Calculated properties

Compound; Space group; Theory; Magnetic moment [μ_B/atom]
orthorhombic CdBiO2I; Cmcm, no. 63; r2SCAN+rVV10; 0.00
hexagonal Mo3MgCaO8; P63mc, no. 186; r2SCAN; 0.00
trigonal TaHS; P-3m1, no. 164; PBEsol; 0.00
rhombohedral ordered KTa0.5Nb0.5O3; R3m, no. 160; HSE06; 0.00
In2S3; Cm; HSE06; 0.00
full-Heusler InNi2Sc; -; r2SCAN; 0.00
orthorhombic Ni2CoUB2; Cmmm, no. 65; r2SCAN; 0.64
NaSbO2; Cc; r2SCAN; 0.00
tetragonal NbBiO4; I41/a, no. 88; r2SCAN; 0.00
cubic BiTe; Fm-3m, no. 225; r2SCAN+rVV10; 0.00
cubic Cr3As; Pm-3n, no. 223; r2SCAN; 0.00
Na3In2As3; Pmmn; r2SCAN; 0.00
orthorhombic Ga3Re; Pnma, no. 62; r2SCAN; 0.00
monoclinic InK2Sb2; C2/m, no. 12; r2SCAN+rVV10; 0.00
monoclinic KC2N3; P21/m, no. 11; HSE06+D3; 0.00
tetragonal CoCaGeH; P4/nmm, no. 129; r2SCAN; 0.00
tetragonal YLuO2Cl2; P4mm, no. 99; r2SCAN; 0.00
tetragonal Bi2PdLa; P4/nmm, no. 129; r2SCAN; 0.00
orthorhombic Zn2NCl; Pna21, no. 33; r2SCAN+rVV10; 0.00
Na2HgGe; Cmcm; r2SCAN; 0.00
hexagonal Pd3LaSi2; P6/mmm, no. 191; r2SCAN; 0.00
orthorhombic Cu2SrGeSe4; Ama2, no. 40; HSE06; 0.00
hexagonal Ba4OBr3Cl3; P63mc, no. 186; r2SCAN+rVV10; 0.00
hexagonal FeSc6Te2; P-62m, no. 189; r2SCAN; 0.24
tetragonal AuCuMn3; I4mm, no. 107; r2SCAN; 0.00
cubic PaBiRb2O6; Fm-3m, no. 225; r2SCAN+rVV10; 0.00
BaIr2; Fd-3m; r2SCAN; 0.18
triclinic Ga2NH2Cl4; P1, no. 1; r2SCAN+D4; 0.00
AlZr2C MAX phase; -; PBE; 0.00
kesterite ZnCu2GeS4; -; r2SCAN+rVV10; 0.00
C40 NbSi2; P6222, no. 180; r2SCAN+rVV10; 0.00
Pt2CuIn; P4/mmm; r2SCAN; 0.00